RPBE run on Zn, film with its surfaces parallel to the (0001) planes, around 7 angstroms thick, outermost zinc swapped out for mercury finished: work function = 3.72 eV